Simulation summary

Within DFT-HSE06, Sn on Ga's site in ZnInGaO4 (R3m) is found to have a nearest-neighbour Sn–O distance, charge state +1 of 1.98 Å and an off-centre displacement of the Sn atom at charge +1 of 0.01 Å.

Within TASK on r2SCAN geometries, InGaZnO4:Se (R3m, 2.78% substitution on the O site, [Se] = 1.4×10²¹ cm⁻³) (crystal with Ga and Zn in separate layers, periodic array of neutral dopants, site beside 1 Ga and 3 Zn, at the undoped r2SCAN lattice, site symmetry m, no spin-orbit coupling) (remark: not checked against measurements; another form is close in energy, and other methods may prefer it) is found to have a number of mobile carriers per dopant in the bands of the host of 0.00.

the gas-phase reaction CH3N(CH3)CH2CHNCH3 → HN(CH3)2 + CH2CHNCH2 was studied in optB88-vdW//PBE0-D3(BJ) (remark: the same calculation in ωB97M-V missed its lab check on main-group barriers), where its ΔH‡_298 (single step) equals 265.7 kJ/mol.

Within transition-state theory on rev-vdW-DF2//r2SCAN+rVV10, tetrakis(tert-butoxo)hafnium adsorbed on a full inhibitor layer of butanethiol (bound by BuSH + OH* → C4H9S* + H2O; 3.3 per nm²), less one molecule per cell, on a-HfO2 with a surface OH coverage of 6.7 per nm² (1.19 nm² supercell, gas pressure 10 Pa) (remark: not checked against measurements; crowded by its periodic images; one patch of a glass that a learned potential made; with estimated vibrations) is found to have a log10 θ_eq of the intact molecule at 250 °C, neglecting reactions of -9.7.

the reaction CHCHCHC* → CCHCHC* + H* on Ru(0001) was studied in harmonic transition-state theory on rev-vdW-DF2 (remark: this method missed its lab check on barriers), where its log10 k_fwd (s⁻¹) at 200 °C equals 10.8, its log10 k_fwd (s⁻¹) at 300 °C equals 11.3, its log10 k_fwd (s⁻¹) at 400 °C equals 11.6 and its log10 of the reverse rate coefficient in s⁻¹ per surface site at 300 °C, for unit coverages of the reacting species equals 8.3.

Within PBE0-D3(BJ)//ωB97X-D3(BJ), the gas-phase dissociation TiCpCl2 → TiCl2 + Cp (remark: not checked against measurements) is found to have a dissociation energy at 0 K of 4.00 eV.

The reaction O-[C3H9Si]* + Ru(acac)3 → O-Ru(acac)2* + [C3H9Si]acac (Ru(acac)3 = tris(acetylacetonato)ruthenium) at a full inhibitor layer of (dimethylamino)trimethylsilane (bound by SiMe3(NMe2) + H* → SiC3H9* + C2H7N; 2.8 per nm²) on a-SiO2 with a surface OH coverage of 4.1 per nm² (cell footprint 1.45 nm²) was studied in rev-vdW-DF2//r2SCAN+rVV10 (remark: not checked against measurements; crowded by its periodic images; from a constrained structure, not a true saddle; one patch of a glass that a learned potential made; the slab has a lower form), where its activation barrier from the adsorbed state equals 4.34 eV.

Within HSE06 on r2SCAN geometries, an O atom (bonded to 3 In and 1 Ga; 2.95 Å from the defect) at interstitial H (charge -1; as H on metal; nearest metals Ga at 1.6 Å, Ga at 2.5 Å, Ga at 2.5 Å, In at 2.9 Å and Ga at 3.2 Å) in amorphous ternary oxide containing indium and gallium in a mole ratio of 1 to 1 (remark: such values missed their lab check; a learned potential made the glass; usually not the lowest form at this charge) is found to have a nuclear quadrupole coupling constant C_Q of ¹⁷O of -1.60 MHz.

Within DD-r2SCAN, Tc substituting for Mg (TcMg) in MgO (ground-state structure at each charge state q) (remark: not checked against measurements) is found to have a (+2/+1) thermodynamic transition level above the valence band edge of 3.97 eV, a pressure derivative of the (+2/+1) level position above the valence-band maximum of -12 meV/GPa and a ∂(E_CBM − ε(+2/+1))/∂P of 77 meV/GPa.

Al substituting for Ge (AlGe) in alpha-quartz GeO2 (P3121) (ground-state structure at each charge state q) was studied in DFT-HSE06 (remark: not checked against measurements), where its acceptor ionization energy (0/-1) equals 1.46 eV, its pressure derivative of the (0/-1) level position above the valence-band maximum equals 3 meV/GPa and its ∂(E_CBM − ε(0/-1))/∂P equals 53 meV/GPa.

Within RPBE-D3//r2SCAN+rVV10, HNMe2 adsorbed on GaN(0001), with NH2 on three in four of the top Ga atoms and NH3 on the rest (molecularly adsorbed at 0.95 per nm²) (remark: not checked against measurements; the slab has an unscreened polarization field) is found to have an E_slab+ads − E_slab − E_ads,free of -0.42 eV.

Al substituting for Si (AlSi) in 3C-SiC (F-43m) (ground-state structure at each charge state q) was studied in DFT-HSE06 (remark: not checked against measurements), where its (0/-1) charge transition level above the VBM at -1.5% hydrostatic volume change equals 0.210 eV, its (0/-1) charge transition level above the VBM at +1.5% hydrostatic volume change equals 0.206 eV, its charge transition level ε(0/-1) relative to the VBM at -2% biaxial strain in the (001) plane, most favorable defect orientation equals 0.195 eV, its charge transition level ε(0/-1) relative to the VBM at +2% biaxial strain in the (001) plane, most favorable defect orientation equals 0.101 eV, its ε(0/-1) − E_VBM for the lowest-energy orientation under [110] uniaxial stress at -1% strain equals 0.178 eV and its ε(0/-1) − E_VBM for the lowest-energy orientation under [110] uniaxial stress at +1% strain equals 0.188 eV.

Nb substituting for Ge (NbGe) in zinc-blende Ge0.5Si0.5 (F-43m) (ordered cell, defect charge -1, 2S = 2) was studied in DFT-PBEsol (remark: from a small supercell, whose images affect the defect strongly), where its niobium–silicon distance for the 4 closest silicon neighbors equals 2.48 Å and its Nb–Si bond-stretching force constant (4 nearest Si neighbours) equals 9.4 eV/Å².

a short-circuited capacitor of tetragonal P4mm BaTiO3(001) with TiC(001) electrodes (16 cation planes thick, ending in TiO2 below and BaO above, rock-salt TiC strained to fit the film, abrupt single-domain model, polarized toward the top interface) was studied in r2SCAN+rVV10 (remark: not checked against measurements; the electrode is strained by up to 8.2%), where its zero-field out-of-plane polarisation of the structure at the centre of the film equals 29.9 μC/cm2, its electric displacement field at the center of the film equals 29.3 μC/cm2 and its relative change in out-of-plane lattice spacing from bulk to film center at the same in-plane lattice equals -0.4 %.

Within DFT-PBEsol, BaZrO3 perovskite (P-1 phase, (110) film, biaxial strain of 0%, a ≤ b in pseudocubic notation) (remark: the same calculation in r2SCAN+rVV10 missed its lab check; its symmetry isn't settled; r2SCAN+rVV10 missed a lab check of how strain shifts anatase's soft mode) is found to have a soft-mode frequency ω_s in the a direction of 104 cm-1, a soft TO mode frequency for E ∥ b of 112 cm-1, a wavenumber of the soft transverse optical phonon polarised along c of 102 cm-1, a soft-mode share of the a-axis lattice permittivity of 0.53, a soft-mode fraction of the ionic dielectric constant along b of 0.51 and a c-axis soft-mode contribution normalized to the c-axis ionic dielectric constant of 0.54.

Within ωB97M-V/C-PCM//B3LYP-D4, HF-mediated Si–C bond scission in the SiCN model cluster Si(NH2)3-CH2SiH3 in water (3 extra explicit H2O, [etchant] = 1 M, associative pathway) (remark: this method missed its lab check) is found to have a reactant-complex free energy at 25 °C, referenced to the free reactants of 5.8 kJ/mol, an activation free energy from the separated reactants to the first transition state (Si–F bond formation) at 25 °C of 30.4 kJ/mol, a ΔG(INT1, adduct) at 25 °C relative to separated reactants of -32.4 kJ/mol, a free energy of the second transition state (Si–O bond formation and hydrogen transfer) with respect to the isolated reactants at 25 °C of 52.1 kJ/mol, a G_rel of intermediate 2 (adduct, 25 °C, reference: reactants at infinite separation) of -32.7 kJ/mol and a Gibbs energy of the third transition state relative to the separated reactants (Si-C breaks and H transfer, 25 °C) of 79.7 kJ/mol.

The H–Ge complex (H_i–Ge_Al) in corundum (Al2O3) (charge 0, C3 symmetry, local vibrational mode: the highest of 2, mainly a stretch of Ge-H) was studied in DFT-r2SCAN, where its single-mode anharmonic fundamental ν_01 equals 2311 cm-1, its ν_anh(0→2) equals 4586 cm-1, its anharmonic v = 0 → 1 transition wavenumber on deuteration (H → D) equals 1655 cm-1, its frequency ratio r = ω_H/ω_D including anharmonicity equals 1.397 and its anharmonic frequency shift relative to the harmonic value equals -1.8 %.

Within PBE0-D3(BJ)//ωB97X-D3(BJ), the gas-phase dissociative ionization e⁻ + EtSH → CH3CH2S⁺ (rearranged) + H + 2 e⁻ (parent molecule: ethanethiol) (remark: not checked against measurements) is found to have a thermochemical onset at 0 K of 10.76 eV.

the ionizing collision of an electron with a free AsHBr2 molecule producing AsBr2 + H⁺ + 2e was studied in ωB97M-V//ωB97X-D3(BJ) (remark: not checked against measurements), where its thermochemical onset at 0 K equals 16.18 eV.

Within ωB97X-D3(BJ), the gas-phase reaction HF + Si(OSiH3)3 → H + SiF(OSiH3)3 (second reactant: a molecular model of an E′ centre, which is a threefold Si with an unpaired electron; surface modeled: silica) is found to have a length of the first reactant's hydrogen–fluorine bond undergoing reaction of 0.93 Å and a Mayer bond index for the H-F bond that reacts in the first reactant of 0.97.

Within harmonic transition-state theory on rev-vdW-DF2, the reaction Si2H6* → SiH3SiH2* + H* on Ni/Si-terminated NiSi(111) (remark: this method missed its lab check on barriers; no saddle was found on the path) is found to have a log10 of the reverse rate coefficient in s⁻¹ per surface site at 300 °C, for unit coverages of the reacting species of 1.4 and a base-10 logarithm of the reactive sticking coefficient at 300 °C of -0.2.

Within HSE06 on r2SCAN+rVV10 geometries, HfO2:Al (Pca2₁, 6.25% cation-site substitution, 1.56% of O sites vacant for charge balance) (+2% biaxially strained (001) film, disorder represented by a single Hf30Al2O63 SQS, concerted polarization flip via Pbcm as the oxygens pass between cations from one side of their plane to the other) (remark: not checked against measurements) is found to have a ΔE_sw (switching barrier) of 213.5 meV per formula unit.

The reaction [C4H10N]* + Ru(EtCp)2 → EtCp* + [C4H10N]Ru(EtCp) (Ru(EtCp)2 = bis(ethylcyclopentadienyl)ruthenium) at a full inhibitor layer of butylamine (bound by BuNH2 → C4H10N* + ½ H2; 6.1 per nm²), less one molecule per cell, on clean copper (111) surface (1.48 nm² supercell, gas pressure 10 Pa) was studied in transition-state theory on rev-vdW-DF2//r2SCAN+rVV10 (remark: not checked against measurements; a higher saddle may lie on the way; an inhibitor lifts off the surface, over an unknown barrier; from a constrained structure, not a true saddle; includes a rearrangement of the surface; the reference layer relaxed to a lower form; the top may be a constrained point on the way into the layer; with estimated vibrations), where its log10 k_fwd (k_fwd in s⁻¹, adsorbed reactant) at 250 °C equals -11.8.

The reaction Si-O + NH3 → Si-NH2 + H-O of one molecule with one Si-O bond in Si42C10O64 model of amorphous silicon oxycarbide containing 9 at.% carbon and no hydrogen (avg. over 3 typical bond sites) was studied in PBE0-D3(BJ) on r2SCAN+rVV10 geometries (remark: barely checked against measurements; the glass is a bond-switching model; probably about 0.2 eV too low, to judge by coupled cluster on molecules; at some sites the attacked bond doesn't fully break; at some sites it includes the molecule's move from another atom, where it may react more easily), where its activation energy E_a from the lowest-energy pre-reaction state at the bond equals 2.01 eV.

The reaction Si-O + HF → Si-F + H-O of one molecule with one Si-O bond in a-MgSiO3 (attack on the Si of one SiO4 unit, at a 1.62 Å bond selected for a low-lying product, leaving O shared by 1 Si and 2 Mg at 91° and 170° to that bond) was studied in PBE0-D3(BJ) on r2SCAN+rVV10 geometries (remark: the same calculation in r2SCAN+rVV10 missed its lab check on reaction energies; a learned potential made the glass; other bonds change too; the search is unsure in glasses with a metal; the molecule splits at another bond first), where its product-state energy with the free molecule plus empty glass as the zero of energy (negative = more stable) equals -1.05 eV.

Within DFT-PBEsol, Ca2Pd2Cd (Immm) (structure optimized with r2SCAN, axes chosen so that c > b > a) is found to have a ballistic-limit conductance per cross-sectional area, current crossing the (001) plane of 0.403 ×10¹⁵ S/m², a ballistic-limit conductance per cross-sectional area, current crossing the (100) plane of 0.609 ×10¹⁵ S/m², a ballistic-limit conductance per cross-sectional area, current crossing the (010) plane of 0.502 ×10¹⁵ S/m², a ballistic-limit conductance per cross-sectional area, current crossing the (110) plane of 0.583 ×10¹⁵ S/m², a ballistic-limit conductance per cross-sectional area, current crossing the (101) plane of 0.606 ×10¹⁵ S/m² and a ballistic-limit conductance per cross-sectional area, current crossing the (011) plane of 0.489 ×10¹⁵ S/m².

the electron-induced dipolar dissociation of gaseous YBr3 into Br⁻ and YBr2⁺ was studied in r2SCAN-D4//ωB97X-D3(BJ) (remark: not checked against measurements), where its thermochemical onset at 0 K equals 7.85 eV.

cation-codoped polar orthorhombic ZrO2 containing Sc (3.12% of cation sites) and V (3.12% of cation sites) (cell and ions relaxed to zero stress, single Zr30ScVO64 SQS cell, single-domain state, 1 along the long axis, 3 along P measured from the fluorite phase) was studied in DFT-HSE06 (remark: not checked against measurements), where its piezoelectric strain constant d33 equals -1.7 pm/V, its piezoelectric strain constant d31 equals -7.1 pm/V, its piezoelectric strain constant d32 equals -2.3 pm/V, its piezoelectric strain constant d15 equals -8.0 pm/V, its piezoelectric strain constant d24 equals 7.6 pm/V and its effective piezoelectric coefficient d33,f of a clamped film along c equals -3.98 pm/V.

Al0.75Sc0.25N (wurtzite), Ga content 8.33% of cation sites (σ = 0, monodomain, single SQS configuration, Al32Sc12Ga4N48) was studied in r2SCAN+rVV10 (remark: not checked against measurements), where its e33 piezoelectric coefficient equals 2.12 C m⁻², its e31 piezoelectric coefficient equals -0.69 C m⁻², its e15 piezoelectric coefficient equals -0.28 C m⁻² and its e31,f equals -1.76 C m⁻².

A free-standing 2.96 nm thick (101) film of MoSi2 (I4/mmm) (atomic layers: 30, termination: Si on Mo (both surfaces), as-cut outer layer spacing: 0.99 Å) was studied in PBEsol on rescaled r2SCAN geometries, where its g(E_F), electronic density of states per atom at the Fermi level equals 0.235 states/(eV atom).

A free-standing 1.15 nm diameter [110] nanowire of NiAl (Pm-3m) (36 atoms per repeat, as Al18Ni18, 300 K, current along the wire) was studied in PBEsol on rescaled r2SCAN geometries (remark: not checked against measurements; functionals differ widely on its moments; its moments gain little, and may vanish with more k-points), where its ballistic conductance for a Fermi level shift of -0.2 eV equals 10.1 G₀, its ballistic conductance for a Fermi level shift of -0.1 eV equals 12.4 G₀, its ballistic conductance for a Fermi level shift of +0.1 eV equals 9.70 G₀ and its ballistic conductance for a Fermi level shift of +0.2 eV equals 10.2 G₀.

gaseous CoCl2(NH2) (name: amidodichlorocobalt) was studied in CCSD(T)//ωB97X-D3(BJ) (remark: not checked against measurements; not a one-electron transition, so may not be a spectrum's first strong band), where its E(neutral) − E(anion) at the anion's equilibrium geometry equals 3.92 eV.